DFT results

tetragonal ordered Mg<sub>0.5</sub>Hg<sub>0.5</sub>Te (P-4m2) was studied in r2SCAN+rVV10, where its binding energy of a hydrogen-like donor equals 8.5 meV, its orbital radius of a hydrogen-like donor equals 63.3 Å and its static permittivity that screens a point charge equals 13.4.

Within r2SCAN+rVV10, tetragonal Cd<sub>2</sub>SF<sub>2</sub> (P4<sub>2</sub>/nmc) is found to have a binding energy of a hydrogen-like donor of 28.8 meV, an orbital radius of a hydrogen-like donor of 19.8 Å and a static permittivity that screens a point charge of 12.9.

Within DFT-r2SCAN, GaSi3C3N (Amm2) is found to have a binding energy of a hydrogen-like donor of 44.9 meV, an orbital radius of a hydrogen-like donor of 15.9 Å and a static permittivity that screens a point charge of 10.0.

tetragonal ordered LiZnGa<sub>0.5</sub>Al<sub>0.5</sub>As<sub>2</sub> (I-42m) was studied in DFT-r2SCAN, where its binding energy of a hydrogen-like donor equals 6.6 meV, its orbital radius of a hydrogen-like donor equals 78.7 Å and its static permittivity that screens a point charge equals 13.9.

Within r2SCAN+rVV10, trigonal Ag<sub>2</sub>MgTe<sub>2</sub> (P-3m1) is found to have a binding energy of a hydrogen-like donor of 7.7 meV, an orbital radius of a hydrogen-like donor of 43.6 Å and a static permittivity that screens a point charge of 21.2.

orthorhombic BaNb<sub>2</sub>MoO<sub>6</sub> (Cmcm) was studied in DFT-r2SCAN, where its binding energy of a hydrogen-like donor equals 119.7 meV, its orbital radius of a hydrogen-like donor equals 5.4 Å and its static permittivity that screens a point charge equals 11.3.

Si15C17 (P-42m) was studied in DFT-r2SCAN, where its binding energy of a hydrogen-like donor equals 52.5 meV, its orbital radius of a hydrogen-like donor equals 14.0 Å and its static permittivity that screens a point charge equals 9.7.

CdS (P42/mnm) was studied in DFT-r2SCAN, where its binding energy of a hydrogen-like donor equals 35.5 meV, its orbital radius of a hydrogen-like donor equals 23.7 Å and its static permittivity that screens a point charge equals 8.5.

Within DFT-r2SCAN, Sr4Ti3GeO12 (Im-3m) is found to have a binding energy of a hydrogen-like donor of 1.4 meV, an orbital radius of a hydrogen-like donor of 34.9 Å and a static permittivity that screens a point charge of 146.2.

Within DFT-r2SCAN, hexagonal BaGa<sub>12</sub>O<sub>19</sub> (P6<sub>3</sub>mc) is found to have a binding energy of a hydrogen-like donor of 26.3 meV, an orbital radius of a hydrogen-like donor of 20.5 Å and a static permittivity that screens a point charge of 13.3.

cubic ordered Mg<sub>0.5</sub>Zn<sub>0.5</sub>O (Fd-3m) was studied in DFT-r2SCAN, where its binding energy of a hydrogen-like donor equals 21.43 meV, its orbital radius of a hydrogen-like donor equals 21.2 Å and its static permittivity that screens a point charge equals 15.7.

Within DFT-r2SCAN, CaLuCuS3 (Pnma) is found to have a binding energy of a hydrogen-like donor of 54.8 meV, an orbital radius of a hydrogen-like donor of 8.5 Å and a static permittivity that screens a point charge of 15.4.